Calculated properties

rhombohedral Li2BaMg2Ga2 (R-3m, no. 166)
functional: HSE06
formation energy per atom: -0.25 eV per atom